Computed values

| Formula | Symmetry | Case | Theory | Ionization energy [eV] |
|---|---|---|---|---|
| (010)-oriented M'-type yttrium tantalate surface | - | 11.1 Å slab | GGA-PBE | 7.54 |
| BiSbI6 | #149 | sheet, number of layers: 1 | PBE+D3(BJ) | 6.20 |
| (010)-oriented Ga3AlN3P surface | #8 | 6.7 Å slab | r²SCAN+rVV10 | 5.57 |
| (11-20)-oriented CuPt-ordered GaInAs2 surface | - | 6.2 Å slab | r²SCAN | 5.20 |
| (11-20)-oriented Li2TaNbO6 surface | #148 | 5.2 Å slab | GGA-PBE | 6.94 |
| Na4H3F | P4/mmm | (110) surface, 4.8 Å film | GGA-PBE | 4.27 |
| (11-20)-oriented Si3GeSn2 surface | #156 | 8.4-Å-thick slab passivated with hydrogen | HSE | 5.07 |
| rock-salt LiCl | Fm-3m | (110) surface, 9.0 Å film | MS2 | 6.85 |